DFT results

β-silicon nitride, complex of P on the Si site and a missing N atom, charge +1, spin 1/2, on the N site with 3 Si at a mean 1.74 Å, about C1 symmetry, nucleus: N with 1 P at 1.68 Å and 2 Si at 1.75 to 1.77 Å, 1.68 Å from the atom with the most spin by HSE06 (remark: this charge is never the stable one) -> ¹⁴N Fermi contact hyperfine constant 15.4 MHz, ¹⁴N anisotropic hyperfine constant b (A∥ = a + 2b) 2.37 MHz, ¹⁴N nuclear quadrupole coupling constant -3.04 MHz, asymmetry of the EFG tensor 0.66, local spin population from Voronoi analysis 0.044 electrons, spin-up minus spin-down s occupation in the atom's PAW sphere 0.005 electrons